| Formula | Symmetry | Functional | Wavelength at the reflectance minimum [nm] | Reflectance at the dip minimum [%] |
|---|---|---|---|---|
| SrNi₂B₂ | Cmcm, No. 63 | DFT-r2SCAN | 420 | 39 |
| CuZnAl | P2₁/m, No. 11 | DFT-r2SCAN | 740 | 68 |
| YbPt4Hg | F-43m | DFT-r2SCAN | 700 | 50 |
| Ag₃Ni₂O₄ | P6₃/mmc, No. 194 | DFT-r2SCAN | 520 | 30 |
| YHfSi | P4/nmm, No. 129 | DFT-r2SCAN | 720 | 41 |
| Ca₃RhGe₃ | Cmcm, No. 63 | DFT-r2SCAN | 400 | 37 |
| Sc7Rh2Se2 | Imm2 | DFT-r2SCAN | 470 | 33 |
| Ca₆Au₅Ga | Immm, No. 71 | DFT-r2SCAN | 470 | 29 |
| Mg4Pd3Cu | R-3m | DFT-r2SCAN | 490 | 52 |
| Sc₆ZnP₂ | P-62m, No. 189 | DFT-r2SCAN | 440 | 32 |
| Sc₃Pt₃Zn | Cmcm, No. 63 | DFT-r2SCAN | 420 | 39 |
| Ca₄Mg₃Au | P4/mmm, No. 123 | DFT-r2SCAN | 540 | 53 |
| Zr₂AuSb₃ | P-4m2, No. 115 | DFT-r2SCAN | 570 | 42 |
| Y₄PtPTe₂ | P2/m, No. 10 | r2SCAN+rVV10 | 700 | 20 |
| CaNiAs₂ | I-4m2, No. 119 | DFT-r2SCAN | 670 | 35 |
| SrCa₂InN | P4/mmm, No. 123 | r2SCAN+rVV10 | 470 | 24 |